crystal & symmetry & functional & result \\
\hline
GaO$_{6}$Sn$_{2}$Ta & R3, #146 & a calculation of effective masses (r2SCAN on HSE06's structure, without spin-orbit coupling) & energy separation between the VBM and the opposite-spin valence band edge 0.00 eV \\
Ba2MgTeO6 & Fm-3m & a calculation of effective masses (r2SCAN on HSE06's structure, without spin-orbit coupling) & energy separation between the VBM and the opposite-spin valence band edge 0.00 eV \\
stibioclaudetite (AsO$_{3}$Sb) & - & r2SCAN+D4 & energy separation between the VBM and the opposite-spin valence band edge 0.00 eV \\
K2NiF4-type Ba$_{2}$O$_{4}$Sn & - & a calculation of effective masses (r2SCAN on HSE06's structure, without spin-orbit coupling) & energy separation between the VBM and the opposite-spin valence band edge 0.00 eV \\
O$_{4}$Sn$_{3}$ & P2$_{1}$/c, #14 & a calculation of effective masses (r2SCAN on HSE06's structure, without spin-orbit coupling) & energy separation between the VBM and the opposite-spin valence band edge 0.00 eV; r2SCAN mean effective mass m* of the heavier carrier type 1.43 mₑ \\
K2RhInH6 & Fm-3m & a calculation of effective masses (r2SCAN on HSE06's structure, without spin-orbit coupling) & energy separation between the VBM and the opposite-spin valence band edge 0.00 eV; r2SCAN mean effective mass m* of the heavier carrier type 0.28 mₑ \\
monoclinic Cu2SiS3 & Cc & a calculation of effective masses (r2SCAN on HSE06's structure, without spin-orbit coupling) & energy separation between the VBM and the opposite-spin valence band edge 0.00 eV; r2SCAN mean effective mass m* of the heavier carrier type 1.50 mₑ \\
I-Cu$_{2}$S$_{4}$W & - & a calculation of effective masses (r2SCAN on HSE06+D3's structure, without spin-orbit coupling) & energy separation between the VBM and the opposite-spin valence band edge 0.00 eV \\
ordered Sr$_{0.5}$Ca$_{0.5}$O & I4$_{1}$/amd, #141 & a calculation of effective masses (r2SCAN on HSE06's structure, without spin-orbit coupling) & energy separation between the VBM and the opposite-spin valence band edge 0.00 eV \\
BaBiO$_{6}$SrTa & P2$_{1}$, #4 & a calculation of effective masses (r2SCAN on HSE06's structure, without spin-orbit coupling) & energy separation between the VBM and the opposite-spin valence band edge 0.00 eV \\